First-principles data

| crystal | symmetry | theory | cell volume per atom [Å3/atom] |
|---|---|---|---|
| Zr₄Ag | I4/mmm | PET-OMat-S (machine-learned potential) | 22.0 |
| HoFe₂B₂ | I4/mmm | MACE-MPA-0 (machine-learned potential) | 12.3 |
| Mg₄In₂AsPN₈ | Pm | PET-OMat-S (machine-learned potential) | 12.7 |
| TaVCo | Ima2 | PBEsol | 13.7 |
| Ti₃ZnC | R3̄m | PBEsol | 14.0 |
| MgBeCd₄Zn₂Te₈ | Cm | HSE06 | 31.8 |
| V8Ni | I4/mmm | r2SCAN | 12.9 |
| Fr2TaOCl5 | I4mm | r2SCAN | 31.9 |